DFT results

MACE-MPA-0 (machine-learned potential) gives TaSi6CGe6 (space group R3m) an elastic constant C44 of 28.89 GPa, a Poisson's ratio (Voigt–Reuss–Hill average) of 0.334, an isotropic aggregate V_P of 5.130 km s⁻¹, a transverse wave speed c_T in a polycrystalline solid of 2.561 km s⁻¹ and an elastic Debye temperature θ_D of 315.1 K.
HSE gives trigonal ordered Hg0.5Zn0.5Se0.25Te0.75 (space group P3m1, trigonal) a theoretical band gap E_g of 0.35 eV.
r²SCAN+D3(BJ) predicts that triclinic C2H6N10S2 (space group P-1, triclinic) (at 4.5 GPa) has an average volume per atom of 9.0 Å3/atom.
r²SCAN predicts that tetragonal ordered Mg0.4Hg0.2Zn0.4S (space group I-4m2, tetragonal) (lattice parameters set to Mg2HgZn2Se5 values) has a harmonic mean of the directional hole effective masses of 0.609 m_0.
HSE predicts that trigonal Ba3SrNb2O9 (space group P-3m1, trigonal) (under uniaxial strain of +2.4% in the [11-20] direction, other dimensions fixed) has a theoretical band gap E_g of 4.37 eV.
LDA predicts that orthorhombic RhNiAgAl3 (space group Amm2, orthorhombic) (remark: doubtful: it includes the strain energy of another functional's geometry) has a ΔH_f of -0.58 eV/atom.
vdW-DF2 gives tetragonal Cs3Cu2I (space group P4/mmm, tetragonal) (lattice parameters set to Cs3Au2I values) an elastic constant C33 of 19.45 GPa, an elastic constant C44 of 5.23 GPa, a Poisson's ratio (Voigt–Reuss–Hill average) of 0.258, an isotropic aggregate V_P of 2.188 km s⁻¹, a transverse wave speed c_T in a polycrystalline solid of 1.250 km s⁻¹ and an elastic Debye temperature θ_D of 114.8 K.
GGA-PBEsol gives BaNa2GeSSe3 (space group Cm) (+2% biaxial strain in the (001) plane, other dimensions held) a harmonic mean of the directional hole effective masses of 1.007 m_0, an energy relative to the unstrained structure of 3.040 meV atom⁻¹ and an average in-plane normal stress (+ tensile, − compressive) of 1.098 GPa.
PBEsol+D3(BJ) predicts that tetragonal LaAu2Li2 (space group I4/mmm, tetragonal) (biaxial ε_∥ = -0.8%, (001) plane) has an average volume per atom of 19.2 Å3/atom.
LDA predicts that trigonal HfTaS2Te2 (space group P3m1, trigonal) has a near-Fermi-level density of states (DOS, window half-width ≈ 0.2 eV) of 0.577 states/eV per atom.
r²SCAN predicts that Sr3BiO6 (space group R-3) (-0.5% uniaxial strain along [0001]) has an average volume per atom of 16.5 Å3/atom.
PBEsol+U gives hexagonal cesium manganese tribromide (space group P6_3/mmc, hexagonal) (remark: not the ground state) a net magnetic moment μ of 1.00 Bohr magnetons per atom.
LDA gives CaIrAl4Si2 (space group P4/mmm) a near-Fermi-level density of states (DOS, window half-width ≈ 0.2 eV) of 0.205 states/eV per atom.
HSE predicts that hexagonal Au2SnSb (space group P-6m2, hexagonal) has a theoretical band gap E_g of 0.00 eV.
BEEF-vdW predicts that Ta4VCr5 (space group P4/mmm) has a near-Fermi-level density of states (DOS, window half-width ≈ 0.2 eV) of 1.040 states/eV per atom.
Experimentally, unstrained BaSi2 (phase not stated) has a band gap of 1.3 eV (indirect, approximate). N12-SX predicts that trigonal BaSi2 (space group P-3m1) (-0.75% biaxial strain in the (11-20) plane) has a theoretical band gap E_g of 0.00 eV.
r²SCAN predicts that NdIrSb (space group I41md) has a theoretical band gap E_g of 0.00 eV.
MS0 predicts that CoNi3Pt4 (space group I4/mmm) has a near-Fermi-level density of states (DOS, window half-width ≈ 0.2 eV) of 0.624 states/eV per atom, a spin polarization near E_F of -46.18 % and a largest local spin magnetic moment μ_spin of 2.234 Bohr magnetons.
GGA-PBEsol predicts that tetragonal Sr2LaO3F (space group P4/nmm, tetragonal) has an effective mass of electrons of 0.47 m_0.
r²SCAN predicts that triclinic CuNiCl3I (space group P1, triclinic) (remark: not the ground state) has a near-Fermi-level density of states (DOS, window half-width ≈ 0.2 eV) of 0.328 states/eV per atom, a spin polarization near E_F of -79.36 % and a largest local spin magnetic moment μ_spin of 1.561 Bohr magnetons.
GW (G0W0@PBEsol) predicts that orthorhombic indium oxybromide (space group Pmmn, orthorhombic) (lattice parameters set to TlOBr values) has a theoretical band gap E_g of 3.34 eV.
LDA gives orthorhombic TaCoSi (space group Pnma, orthorhombic) a near-Fermi-level density of states (DOS, window half-width ≈ 0.4 eV) of 0.452 states/eV per atom.
In experiments on LuGaO3 (phase not stated), the density is 8.8 g/cm³. HSE predicts that cubic LuGaO3 (space group Pm-3m, cubic) has a mass density of 9.011 g/cm³, an average nearest-neighbor distance of 2.046 Å, a length of lattice vector a of 3.778 Å and a ⟨d⟩ from the Lu site to its 12 NNs of 2.672 Å.
PBEsol+DMFT gives trigonal Zr2TiCN2 (space group P3m1, trigonal) a largest persistent d-electron local moment in the paramagnet of 0.071 Bohr magnetons, a largest instantaneous d-shell magnetic moment of 1.442 Bohr magnetons and a quasiparticle mass enhancement of 1.049.
SevenNet-l3i5+D3(BJ) (machine-learned potential) gives trigonal MgZn2O3 (space group P3m1, trigonal) (ε_[11-20] = +2.4%, uniaxial) an average volume per atom of 12.1 Å3/atom.
r²SCAN gives tetragonal SrMoS4 (space group I4_1/amd, tetragonal) (+4.5% (001) biaxial strain, out-of-plane dimension fixed) an effective mass of electrons of 0.69 m_0.
r²SCAN predicts that orthorhombic ZrV2N (space group Cmmm, orthorhombic) has a length of lattice vector a of 4.578 Å, a unit cell dimension b of 8.034 Å, a cell parameter along the c axis of 2.912 Å, a mass density of 6.424 g/cm³, an average nearest-neighbor distance of 2.072 Å and a min. Zr–1NN distance of 2.289 Å.
GGA-PBEsol gives tetragonal Hf2ReRh (space group P4/mmm, tetragonal) an elastic constant C33 of 361.9 GPa, an elastic constant C44 of 79.56 GPa, a Poisson's ratio (Voigt–Reuss–Hill average) of 0.310, an isotropic aggregate V_P of 4.602 km s⁻¹, a transverse wave speed c_T in a polycrystalline solid of 2.414 km s⁻¹ and an elastic Debye temperature θ_D of 313.5 K.
MACE-MPA-0 (machine-learned potential) predicts that monoclinic ordered Cd0.75Zn0.25Se0.75Te0.25 (space group Pm, monoclinic) has a ΔH_f of -0.61 eV/atom.
rev-vdW-DF2 gives hexagonal MoReS4 (space group P-6m2, hexagonal) (at 1 GPa) a near-Fermi-level density of states (DOS, window half-width ≈ 0.2 eV) of 0.600 states/eV per atom and a largest local spin magnetic moment μ_spin of 0.000 Bohr magnetons.
HSE gives monoclinic Mg2Zn4Se5Te (space group Cm, monoclinic) (+2% (100) biaxial strain, out-of-plane dimension fixed) a theoretical band gap E_g of 1.97 eV.
HISS gives tetragonal Sc5P4S (space group I4/mmm, tetragonal) (at 6 GPa) a near-Fermi-level density of states (DOS, window half-width ≈ 0.2 eV) of 0.139 states/eV per atom.